Simulation summary

[r2SCAN meta-GGA] Mg2Pd5P (Pbam): EFG V_zz (Mg) = 0.68 ×10²¹ V/m², η_Q(Mg) = 0.49, magnitude of the Mg quadrupole coupling constant = 3.25 MHz, highest-frequency Mg NQR line = 0.934 MHz, EFG V_zz (P) = 3.20 ×10²¹ V/m², η_Q(P) = 0.43
[r2SCAN meta-GGA] Ti₃Bi (Cmcm): EFG V_zz (Bi) = 7.02 ×10²¹ V/m², η_Q(Bi) = 0.23, magnitude of the Bi quadrupole coupling constant = 71.6 MHz, highest-frequency Bi NQR line = 11.9 MHz
[r2SCAN meta-GGA] Fr2NaRuF6 (Fm-3m): EFG V_zz (Fr) = 4.07 ×10²¹ V/m², η_Q(Fr) = 0.00, EFG V_zz (Na) = -0.33 ×10²¹ V/m², η_Q(Na) = 0.00, magnitude of the Na quadrupole coupling constant = 0.834 MHz, highest-frequency Na NQR line = 0.417 MHz
[r2SCAN+U+rVV10] MoOI₂ (C2/m): EFG V_zz (Mo) = -25.4 ×10²¹ V/m², η_Q(Mo) = 0.07, magnitude of the Mo quadrupole coupling constant = 13.5 MHz, highest-frequency Mo NQR line = 4.06 MHz, EFG V_zz (O) = 1.22 ×10²¹ V/m², η_Q(O) = 0.46